First-principles data

HSE06 run on monoclinic ZrO₂, Se replacing O (Se_O), charge -1, spin 1/2, on the O site with 3 Zr at a mean 2.09 Å, about C1 symmetry, nucleus: Zr with 7 O at 2.06 to 2.29 Å, 3.13 Å from the atom with the most spin (remark: not checked against measurements) finished: ⁹¹Zr nuclear quadrupole coupling constant (NQCC) = -7.52 MHz, η_Q = 0.70